* Ni-Ga-Al compound Ni2Ga2Al, (11-20)-oriented slab, approximately 8 Å thick, indexed in the ordered unit cell, with In on the outermost Al sites: r²SCAN WF 4.61 eV
* Co-Cu-Al compound Co3CuAl4 (space group P2/m, No. 10), (110) surface plane, 9.2 Å slab: r2SCAN+rVV10 WF 4.68 eV
* MoPd2Au2 (space group P-3m1), (10-10) surface, 9.7 Å film: vdW-DF3-opt2 WF 5.11 eV
* Ba-La-Au compound BaLaAu4 (space group P6/mmm, No. 191), (11-20) surface plane, 9.5 Å slab: HSE06 WF 3.30 eV